First-principles data

compound & space group & theory & result \\
\hline
HfTiTaN$_{3}$ & I4mm & PBEsol & basal-plane ρλ 5.183 10⁻¹⁶ Ω m²; out-of-plane (c-axis) ρλ product 13.82 10⁻¹⁶ Ω m²; Poisson's ratio ν$_{H}$ in the Hill approximation 0.270; polycrystalline longitudinal elastic wave velocity v$_{l}$ 6.504 km/s; shear sound speed (polycrystalline) 3.651 km/s; elastic Debye temperature θ$_{D}$ 552.5 K \\
Sc$_{2}$NO & R$\bar{3}$m & BEEF-vdW & basal-plane ρλ 10.18 10⁻¹⁶ Ω m²; out-of-plane (c-axis) ρλ product 14.42 10⁻¹⁶ Ω m² \\